Simulation summary

With r²SCAN+rVV10, we obtain for AgTlPo (#62) a DOS at EF with SOC of 0.017 per eV per atom.
Calculations on YSc₂In₃ (#123) with r²SCAN yield an Y 4d electron count per atom (filled states) of 2.2, an Y 4d-band center vs. EF (occupied states) of -2.02 eV, a Sc 3d electron count per atom (filled states) of 1.9, a Sc 3d-band center vs. EF (occupied states) of -1.72 eV, an In 5s electron count per atom (filled states) of 1.2 and an In 5s-band center vs. EF (occupied states) of -6.10 eV.